| formula | symmetry | case | functional | remark | surface energy σ [J m⁻²] |
|---|---|---|---|---|---|
| orthorhombic Ta1 W2 | Fmmm | (001) surface plane, d_slab = 6.7 Å | DFT-PBEsol | - | 3.61 |
| orthorhombic Ge1 Ni2 Si1 | Pmn2_1 | (010) surface plane, d_slab = 16.2 Å | DFT (LDA) | doubtful: it includes the strain energy of another functional's geometry | 2.12 |